Computed values

- CrMoN₂ [R3̄m], at the lattice parameters of CrNbN₂: LAK near-Fermi-level density of states (DOS, window half-width ≈ 0.2 eV) 0.474 states/eV per atom, average vF 3.850 10⁵ m/s, electron spin polarization in an energy window around EF 21.68 %, maximum local spin moment 2.752 Bohr magnetons
- MnCoNi₂ [Pmmm]: GGA-PBEsol cell parameter a 2.462 angstrom, unit-cell parameter b 3.503 angstrom, c-axis length 4.941 angstrom, crystal density 9.011 g/cc, mean NN distance 2.439 angstrom, minimum first-shell distance around Co 2.458 angstrom
- ordered In₀.₂₅Ga₀.₂₅Al₀.₅N [Pm], uniaxial strain ε = -0.75% along [100]: GGA-PBEsol atomic volume 11.8 A^3/atom
- Be2TaVC2 [P-6m2], +0.75% biaxial strain in the (10-10) plane: GGA-PBEsol c-axis length 6.309 angstrom, crystal density 8.771 g/cc, mean NN distance 1.963 angstrom, minimum first-shell distance around V 2.298 angstrom, longest V–neighbour distance in the first coordination sphere 2.382 angstrom, out-of-plane strain normal to (101̄0) -0.462 %